tetragonal PbTiO3 in P4mm, -2.4% biaxial strain in the (001) plane, other dimensions held by PBEsol -> strain energy 17.30 meV atom⁻¹, average in-plane stress (tensile positive) -9.558 GPa
Li3Sb in Fm-3m, +1% uniaxial strain along [111] by vdW-DF-cx -> strain energy 1.155 meV atom⁻¹, uniaxial normal stress (compression negative) 0.879 GPa
HfSiC2 in R3m, +2.4% biaxial strain in the (0001) plane by MACE-MPA-0 (machine-learned potential) -> strain energy 10.23 meV atom⁻¹, average in-plane stress (tensile positive) 4.758 GPa
γ-Mg2GeO4, ε_biax = +2.25% in the (001) plane by rigid-ion Morse (force field) -> strain energy 7.838 meV atom⁻¹, average in-plane stress (tensile positive) 5.176 GPa
rhombohedral NaYSe2 in R-3m, no. 166, ε_biax = -1.6% in the (0001) plane by PET-OMAD-S (machine-learned potential) -> strain energy 3.825 meV atom⁻¹, average in-plane stress (tensile positive) -1.542 GPa
rutile SnO2, ε_biax = -1% in the (001) plane by r2SCAN -> strain energy 2.779 meV atom⁻¹, average in-plane stress (tensile positive) -3.399 GPa
alpha-quartz SiO2, ε_biax = -2.4% in the (0001) plane by PBE -> strain energy 4.253 meV atom⁻¹, average in-plane stress (tensile positive) -2.285 GPa
Cu, +1.6% biaxial strain in (001), no Poisson relaxation by MACE-MPA-0 (machine-learned potential) -> strain energy 5.094 meV atom⁻¹, average in-plane stress (tensile positive) 4.083 GPa
2H-ZnS, ε_biax = +2% in the (0001) plane by Stillinger-Weber (force field) -> strain energy 4.514 meV atom⁻¹, average in-plane stress (tensile positive) 1.869 GPa
GaBAs2 in P-4m2, -1.2% biaxial strain in the (001) plane by MACE-MPA-0 (machine-learned potential) -> strain energy 1.812 meV atom⁻¹, average in-plane stress (tensile positive) -1.294 GPa
tetragonal B2AsSb in P-4m2, no. 115, ε_biax = +2.4% in the (001) plane by PBE+D4 -> strain energy 13.27 meV atom⁻¹, average in-plane stress (tensile positive) 5.484 GPa
tetragonal GaAl2P3 in I-4m2, no. 119, uniaxial [001] strain of -0.8% by GFN1-xTB (tight binding) -> strain energy 0.284 meV atom⁻¹, uniaxial normal stress (compression negative) -0.527 GPa
ZnSe, uniaxial [001] strain of -1.6% by rev-vdW-DF2 -> strain energy 0.810 meV atom⁻¹, uniaxial normal stress (compression negative) -0.678 GPa
hcp Ag, uniaxial [1-100] strain of +3% by EAM (force field) -> strain energy 4.617 meV atom⁻¹, uniaxial normal stress (compression negative) 2.848 GPa
antifluorite Li2Te, uniaxial [111] strain of +2.4% by PET-MAD-S 1.6 (machine-learned potential) -> strain energy 2.111 meV atom⁻¹, uniaxial normal stress (compression negative) 1.178 GPa
2H-SiC in P63mc, no. 186, +1% biaxial strain in (10-10), no Poisson relaxation by r2SCAN+rVV10 -> strain energy 3.632 meV atom⁻¹, average in-plane stress (tensile positive) 5.837 GPa
SiSn in P-6m2, +1.5% biaxial strain in the (0001) plane by GFN1-xTB (tight binding) -> strain energy 4.518 meV atom⁻¹, average in-plane stress (tensile positive) 1.754 GPa
tetragonal CsO2 in I4/mmm, +2% biaxial strain in the (110) plane by CHGNet 0.3.0 (machine-learned potential) -> strain energy 2.202 meV atom⁻¹, average in-plane stress (tensile positive) 0.617 GPa
fluorite-type CoSi2 in Fm-3m, -2% uniaxial strain along [001] by GFN1-xTB (tight binding) -> strain energy 1.771 meV atom⁻¹, uniaxial normal stress (compression negative) -2.135 GPa
tetragonal ordered Sn0.5Ge0.25Si0.25 in P-4m2, no. 115, ε_biax = +3.6% in the (001) plane by LDA -> strain energy 20.85 meV atom⁻¹, average in-plane stress (tensile positive) 3.308 GPa
trigonal ordered In0.5Al0.5N in P3m1, no. 156, ε_biax = -0.8% in the (0001) plane by AM05 -> strain energy 1.649 meV atom⁻¹, average in-plane stress (tensile positive) -2.573 GPa
gamma TiAl, ε_biax = +3% in the (001) plane by r2SCAN (remark: doubtful) -> strain energy 15.50 meV atom⁻¹
galena (PbS) in Fm-3m, no. 225, +3.6% biaxial strain in (001), no Poisson relaxation by PET-MAD-S 1.6 (machine-learned potential) -> strain energy 28.90 meV atom⁻¹, average in-plane stress (tensile positive) 4.329 GPa
CdCl2-type CdBr2 in R-3m, +3% uniaxial strain along [11-20] by PET-OMat-S+D3(BJ) (machine-learned potential) -> strain energy 2.875 meV atom⁻¹, uniaxial normal stress (compression negative) 1.022 GPa
α-GeTe in R3m, no. 160, ε_biax = -2% in the (0001) plane by rSCAN -> strain energy 6.492 meV atom⁻¹, average in-plane stress (tensile positive) -1.849 GPa
AlAs, uniaxial [001] strain of +4.5% by LAK -> strain energy 13.32 meV atom⁻¹, uniaxial normal stress (compression negative) 4.188 GPa
ZnTe, uniaxial [111] strain of +2% by PET-OMAD-S+D3(BJ) (machine-learned potential) -> strain energy 2.759 meV atom⁻¹, uniaxial normal stress (compression negative) 1.639 GPa
rock-salt ScS, +2.4% uniaxial deformation along [001], cell otherwise fixed by PET-MAD-S 1.6 (machine-learned potential) -> strain energy 6.952 meV atom⁻¹, uniaxial normal stress (compression negative) 5.024 GPa
Pd in Fm-3m, -3% biaxial strain in the (001) plane by MEAM (force field) -> strain energy 14.77 meV atom⁻¹, average in-plane stress (tensile positive) -5.846 GPa
L12 TiPd3, +1.6% uniaxial deformation along [001], cell otherwise fixed by MEAM (force field) -> strain energy 2.489 meV atom⁻¹, uniaxial normal stress (compression negative) 3.293 GPa
rock-salt SrSe in Fm-3m, no. 225, uniaxial [001] strain of +1.5% by PET-OMAD-S (machine-learned potential) -> strain energy 1.853 meV atom⁻¹, uniaxial normal stress (compression negative) 1.297 GPa
MgO, ε_biax = -1.2% in the (001) plane by r2SCAN+D3(BJ) -> strain energy 3.481 meV atom⁻¹, average in-plane stress (tensile positive) -4.922 GPa